1. Ta$_2$Pt [I4/mcm, #140]: PET-MAD-S 1.6 (machine-learned potential) V/N 17.7 Å3/atom
2. ScTe$_2$ [Immm, #71]: HISS density of states N(E) averaged over approximately E$_F$ ± 0.2 eV 0.249 states/eV per atom
3. CaTiGeO5 [C2/c]: SOGGA calculated largest gap near E$_F$ 2.823 eV, calculated ε(lowest unoccupied) − ε(highest occupied) 2.823 eV
4. Li2CaAg2P2 [R-3m], (10-11) surface, 3.6 Å film: r2SCAN+D4+SOC ionization potential 3.07 eV
5. (010) InTiF$_5$ surface [Imm2, #44], 8.9 Å film: HSE12 calculated band gap 2.97 eV
6. (110) MoRuAl surface [I4mm, #107], 10.4 Å film: HSE12s density of states N(E) averaged over approximately E$_F$ ± 0.2 eV 0.447 states/eV per atom
7. ZrTaO$_4$ [P$\bar{1}$, #2], Ti substituting for Zr (TiZr), 1 in 6: GGA-PBEsol density of states N(E) averaged over approximately E$_F$ ± 0.4 eV 0.399 states/eV per atom, spin polarization around the Fermi energy 0.78 %, largest local spin magnetic moment μ$_{spin}$ 0.522 Bohr magnetons
8. (10$\bar{1}$0) YbAuSb surface [P6$_3$mc, #186], 4.0 Å film: HSE06 (remark: doubtful) calculated minimum vertical band gap 0.531 eV
9. Au$_2$Cu$_2$Sn$_3$Bi [P3m1, #156], neutral Cu antisite on the Au site (CuAu) (next to 3 Bi, 2 Cu and 3 Sn), 32-atom cell: HSE06 density of states N(E) averaged over approximately E$_F$ ± 0.4 eV 0.367 states/eV per atom
10. TiFe$_2$Al$_5$ [I4/mmm, #139], Ge substituting for Al (GeAl) (13-fold site), 1 in 20: r²SCAN (remark: doubtful: the cells may differ in a second way, such as a distortion that only some of them made, so their differences needn't come from the stated change) density of states N(E) averaged over approximately E$_F$ ± 0.4 eV 0.479 states/eV per atom, spin polarization around the Fermi energy -41.20 %, cell spin magnetic moment 16.39 Bohr magnetons, largest local spin magnetic moment μ$_{spin}$ 2.482 Bohr magnetons
11. Ga2Al3As5 [Cm], (010) surface, 8.0 Å film: GGA-PBEsol conduction band minimum below the vacuum level 4.23 eV
12. AsS2 [P21]: r2SCAN+rVV10 E$_{form}$ -0.20 eV atom⁻¹